* SiH$_4$(ad) on a Rh(111) slab preloaded with 1.3 acac ligands per nm², 1.57 nm² cell, acac: acetylacetonate: optB88-vdW//rev-vdW-DF2 (remark: the same calculation in rev-vdW-DF2 missed its lab check on clean surfaces; it may split as it lands) surface binding energy of the adsorbate, E$_b$ (negative if bound) -0.25 eV
* EtSH adsorbed on α-quartz SiO2(0001) with 9.7 geminal silanols per nm², not dissociated, surface concentration 0.70E14 cm-2: HSE06-D3//r²SCAN+rVV10 (remark: the same calculation in r2SCAN+rVV10 missed its lab check) adsorption energy, negative when adsorption is favourable -0.44 eV
* acetic acid adsorbed on bare NiSi(010), in the setting Pnma, whose b is the shortest axis, coverage 0.89 per nm², intact: vdW-DF2 (remark: not checked against measurements; the thin slab distorts; the surface is metastable, as it has a lower form; at best metastable, as a reacted form is lower in r2SCAN+rVV10) adsorption energy, negative when adsorption is favourable -1.06 eV
* adsorption structure of CH$_2$ on bare, non-hydroxylated α-Al$_2$O$_3$(0001), not dissociated, surface concentration 0.73E14 cm-2: r²SCAN+rVV10 (remark: not checked against measurements) adsorption energy, negative when adsorption is favourable -2.79 eV
* pyridine adsorbed on hydroxylated bixbyite In2O3(111), with 3.4 bridging OH per nm², not dissociated, surface concentration 0.56E14 cm-2: r²SCAN+rVV10 (remark: not checked against measurements) adsorption energy, negative when adsorption is favourable -1.18 eV
* atomic N adsorbed on Ge(100)-(2×1), with one Cl on each dimer atom, coverage 0.78 per nm²: r²SCAN+rVV10 (remark: not checked against measurements; distant slab atoms move, so it may depend on the cell's size; a bond of the surface opens) adsorption energy, negative when adsorption is favourable -3.49 eV, E(adsorbate/surface) − E(surface) − ½E(N$_2$) 1.31 eV
* SiF$_4$ on Ir(111): RPBE//rev-vdW-DF2 (remark: the same calculation in rev-vdW-DF2 missed its lab check) surface binding energy of the adsorbate, E$_b$ (negative if bound) 0.12 eV, ΔE$_{form}$ with HF, SiH$_4$ and H$_2$ gases as the energy reference -4.51 eV
* Ru(chd)(CO)3 adsorbed on Ru(10-15), chd: 1,3-cyclohexadiene: RPBE//rev-vdW-DF2 (remark: the same calculation in rev-vdW-DF2 missed its lab check; some starts fell apart, so it may be short-lived) surface binding energy of the adsorbate, E$_b$ (negative if bound) -1.35 eV, formation energy referenced to solid Ru and gas-phase CH$_4$, H$_2$O and H$_2$ 11.64 eV
* pyridine adsorbed on Si(111), with one CH3 on each top Si atom, not dissociated, surface concentration 0.87E14 cm-2: HSE06-D3//r²SCAN+rVV10 (remark: not checked against measurements) adsorption energy, negative when adsorption is favourable -0.35 eV
* SiH(NMe2)3 adsorbed on amorphous Si3N4 with 4.3 NH2 and 4.3 NH per nm², not dissociated, surface concentration 0.86E14 cm-2: RPBE-D3//r²SCAN+rVV10 (remark: not checked against measurements; one small patch, and a learned potential made the glass; the surface is metastable, as it has a lower form) adsorption energy, negative when adsorption is favourable -0.82 eV
* atomic H adsorbed on bare cubic TaN(100), distorted, surface concentration 0.65E14 cm-2: r²SCAN+rVV10 (remark: this method missed its lab check; distant slab atoms move, so it may depend on the cell's size; the thin slab distorts; the surface is metastable, as it has a lower form) adsorption energy, negative when adsorption is favourable -2.89 eV, E(adsorbate/surface) − E(surface) − ½E(H$_2$) -0.56 eV
* TiCl$_4$ adsorbate on the clean (111) surface of palladium, not dissociated, surface concentration 0.95E14 cm-2: RPA@PBEsol//r²SCAN+rVV10 (remark: not checked against measurements) adsorption energy, negative when adsorption is favourable -1.90 eV